First-principles data

Within r2SCAN+U, scaled to measurement, Ca4Al6O13 in I-43m is found to have a Mn²⁺ emission energy (r2SCAN+U) of 2.58 eV.

Within r²SCAN, Mg2Ni4C(116) surface in I41/amd (no spin) is found to have an E_vac − EF of 4.35 eV.

A substitutional Cu impurity at the Sc site (CuSc) in Ba3ScBi3 in Cmce was studied in r2SCAN+rVV10, against HSE06's band edges, where its ionisation energy of the defect's deepest level with respect to the closer band edge equals 0.57 eV.

Within r²SCAN, a neutral N vacancy in ScZr5N4 in C2/m (N-rich) is found to have a formation enthalpy of 4.16 eV.

Within r2SCAN+rVV10, SrCaSmBiO6 in Pc is found to have a density ρ of 6.73 g/cm^3 and a decomposition energy (negative if stable) of -13 meV per atom.

Within HSE, CdTi(BO3)2 in R-3 is found to have an electron complexity factor (HSE06) of 2.6, a me* (HSE06, lightest direction) of 2.59 m0, a HSE06 electron effective mass along the heaviest direction of 3.34 m0, a HSE06 minimum direct CB1–CB2 splitting near the CBM of 0.10 eV, an assured n-type complexity factor calculated with the HSE06 hybrid functional of 2.6 and an assured electron density-of-states effective mass (HSE06) of 5.17 m0.

Within r2SCAN+rVV10, against HSE06's band edges, an As interstitial (As_i) in PdSiSe3 in C2/m is found to have a donor ionization energy of 1.28 eV, an acceptor charge transition level referenced to the VBM of 1.43 eV and an ionisation energy of the defect's deepest level with respect to the closer band edge of 0.55 eV.

GdNi2Ge2 in I4/mmm was studied in r²SCAN, where its maximum local moment m_max equals 7.12 Bohr magnetons, its saturation magnetic polarisation Js equals 0.00 T, its modulus of the electron spin polarization P(EF) equals 0.00 % and its E(lowest non-FM order) − E(FM) equals -9 meV per magnetic atom.

Mg40Zn7GeN32(100) surface in Imm2 was studied in r²SCAN, where its surface energy σ equals 1.17 J/m^2.

Within r²SCAN, Sc5SeS5 in C2/m is found to have an equilibrium crystal shape (ECS) elongation of 1.02, a flatness of the minimum-surface-energy crystal shape of 1.16, a dominant facet family's share of the equilibrium crystal shape (ECS) area of 37 %, a surface energy weighted by Wulff facet area fractions of 0.582 J/m^2, a formation energy E_f of 5 nm NPs of -2.019 eV per atom and an equilibrium crystal shape (ECS) sphericity Ψ of 0.81.

AgZn2Al in R-3m was studied in r2SCAN+rVV10, where its equilibrium crystal shape (ECS) elongation equals 1.15, its flatness of the minimum-surface-energy crystal shape equals 1, its dominant facet family's share of the equilibrium crystal shape (ECS) area equals 37 %, its surface energy weighted by Wulff facet area fractions equals 1.077 J/m^2, its formation energy E_f of 5 nm NPs equals 0.137 eV per atom and its equilibrium crystal shape (ECS) sphericity Ψ equals 0.92.

ZnGaAsS in R3m was studied in r²SCAN, where its K0 equals 72 GPa.

KIn2Ga2 in I4/mmm was studied in r2SCAN+rVV10, where its E_form equals -0.22 eV per atom.

Within r2SCAN+rVV10, La3InO6 in Cmc21 is found to have a surface energy weighted by Wulff facet area fractions of 1.105 J/m^2.

Cu2HgSiTe3S in Cm was studied in r2SCAN+rVV10, where its density ρ equals 6.34 g/cm^3, its decomposition energy (negative if stable) equals 45 meV per atom and its cohesive energy of the solid equals 3.25 eV per atom.

Within r²SCAN, a neutral Cu vacancy in BaCuS3 in P21 is found to have a change in net magnetic moment per vacancy of 0.00 Bohr magnetons.

Li2WO4-IV was studied in r²SCAN, where its density ρ equals 6.04 g/cm^3, its decomposition energy (negative if stable) equals 7 meV per atom and its cohesive energy of the solid equals 5.63 eV per atom.

Ba2ZnGe2O7 in P-421m was studied in r2SCAN+rVV10, where its E_form equals -2.42 eV per atom.

Ni2FeO4(310) surface in Fd-3m was studied in r²SCAN, where its E_vac − EF equals 5.68 eV.

Within r²SCAN, ScPtGa in Pnma is found to have a computed VBM–CBM gap of 0.00 eV.

Mg2BN2Cl in C2/c was studied in r²SCAN, where its density ρ equals 2.29 g/cm^3, its decomposition energy (negative if stable) equals -4 meV per atom and its cohesive energy of the solid equals 4.80 eV per atom. Measurements on Mg2BN2Cl (orthorhombic) find a density of 2.385 g/cm³ (powder, X-ray density).

Within r²SCAN, Y3Pd2Ge3 in Cmcm is found to have an E_form of -1.03 eV per atom.

Within r²SCAN, Ca3ZnAl4O10 in Pca21 is found to have an E_form of -3.13 eV per atom.

Within r²SCAN, Gd8CoAl7O24 in P-1 is found to have a maximum local moment m_max of 6.87 Bohr magnetons, a saturation magnetic polarisation Js of 0.00 T and an E(lowest non-FM order) − E(FM) of -2 meV per magnetic atom.

Within r²SCAN, CeAu2Al2 in P4/nmm is found to have a mean atomic volume of 20.4 A^3/atom.

MnZr7O16 in P1 was studied in r²SCAN, where its density ρ equals 5.69 g/cm^3, its decomposition energy (negative if stable) equals 45 meV per atom and its cohesive energy of the solid equals 7.17 eV per atom.

ZrBe16Ge15As32 in P-4 was studied in r2SCANh, where its density ρ equals 4.87 g/cm^3 and its decomposition energy (negative if stable) equals 31 meV per atom.

Within HSE, Ga11TiSe30 in P1 is found to have a computed VBM–CBM gap of 2.20 eV.

CdZn2Se2S in Cmc21 was studied in r2SCAN+rVV10, where its density ρ equals 5.17 g/cm^3, its decomposition energy (negative if stable) equals 19 meV per atom and its cohesive energy of the solid equals 3.02 eV per atom.

The (100) surface of Sb5Se8 in F-43m was studied in r²SCAN, where its E_vac − EF equals 4.80 eV.

Within r²SCAN, Hf2Zr2C3 in C2/m is found to have an E_form of -0.95 eV per atom.

SrLaCuSe3 in Pnma was studied in HSE, where its hole Fermi surface complexity factor (HSE06) equals 0.9, its smallest principal hole effective mass (HSE06) equals 0.62 m0, its HSE06 hole effective mass along the heaviest direction equals 1.53 m0, its HSE06 minimum direct VB1–VB2 splitting near the VBM equals 0.05 eV, its assured HSE06 complexity factor for holes equals 0.9 and its assured DOS mass md* for holes from HSE06 equals 0.87 m0.